First-principles data

| Compound | Space group | Theory | Bulk modulus [GPa] |
|---|---|---|---|
| In3Ir4Sb3Te6 | R3 | r²SCAN | 88 |
| Sc3Hf4Ir4Pt3Sb7 | R3m | r²SCAN | 147 |
| TbBiV2W2O12 | P21 | r2SCAN+U | 146 |
| Na3GaVO4 | P3m1 | r²SCAN | 80 |
| D019 Co3Pt | - | r²SCAN | 230 |
| MgCd2Sb2 | P42/nmc | r2SCAN+rVV10 | 42 |
| Hf2Nb9Tc | Pmma | r²SCAN | 167 |
| Rb2Ba3Ta2W2O15 | P-3m1 | r²SCAN | 83 |
| Bi2GaAsTe6 | R-3 | r2SCAN+rVV10 | 24 |
| GeSiAs | R-3m | r2SCAN+D4 | 43 |
| Sr2LaY2Se4I2 | P-3m1 | r2SCAN+rVV10 | 36 |
| ordered Hf0.2Ti0.8N | I4/m | r²SCAN | 285 |
| AuBiSb | P213 | r2SCAN+rVV10 | 81 |
| CoNi3Be5 | P-31m | r²SCAN | 186 |
| MgNiO2 | P4/nmm | r2SCAN+U | 188 |
| Ta2Mn3Si | P63/mmc | r²SCAN | 202 |
| Li2VO2F | P-3m1 | r2SCAN+U | 109 |
| Li2HgGeSe4 | P-42m | r²SCAN | 36 |
| CuHg | Pm-3m | r2SCAN+rVV10 | 117 |
| Mg3Nb2N5 | C2/m | r²SCAN | 216 |
| MgAlF5 | C2/c | r²SCAN | 62 |
| Pt5Hf4SnS20 | P2/m | r2SCAN+rVV10 | 44 |
| Ta3Re2B2 | Cmmm | r²SCAN | 314 |
| CuNbW2Te6 | Cmc21 | r²SCAN | 56 |